LDA gives a half-Heusler NiMnAs(110) slab (d$_{slab}$ = 10.0 Å) a work function of 4.52 eV.

r²SCAN predicts that the (001) surface of MnFe6 [C2/m] (11.3 Å film) (remark: doubtful) has a work function of 4.22 eV.

rev-vdW-DF2 predicts that a 2D form of α-titanium(III) chloride (1 ML) has a work function of 5.36 eV.

PBEsol gives a cubic zirconium mononitride(110) slab (d$_{slab}$ = 4.8 Å) a work function of 3.19 eV. As measured, ZrN (Fm-3m) has a work function of 3.9 eV.

RPBE gives a film with its surfaces parallel to the (110) planes of InN (indium(III) nitride) (thickness ≈ 8 Å) a work function of 4.24 eV.

PBE gives an Ag$_{2}$Y$_{3}$(100) slab [P4/mbm, tetragonal] (d$_{slab}$ = 12.5 Å) a work function of 3.43 eV.

PBEsol gives the (100) face of InBi (indium bismuthide) [P4/nmm, tetragonal] (d$_{slab}$ = 7.3 Å) a work function of 4.01 eV.

PBEsol gives a rock-salt gadolinium mononitride(001) slab (d$_{slab}$ = 4.9 Å) a work function of 2.35 eV.

PBEsol predicts that a neutral $\mathrm{Ge_{P}}$ center in a sheet of MnP$_{2}$GeSe$_{6}$ (supercell of 30 atoms) has a work function of 4.91 eV.

revPBE predicts that the (11-20) surface of O3-NaCoO2 [R-3m] (8.8 Å film) has a work function of 2.89 eV.

PBE gives a rock-salt nickel hydride(001) slab (d$_{slab}$ = 7.4 Å) a work function of 4.84 eV.

rev-vdW-DF2 predicts that a 2D form of SnPbSe$_{2}$Te [R3m, rhombohedral] (1 ML) (remark: doubtful) has a work function of 5.51 eV.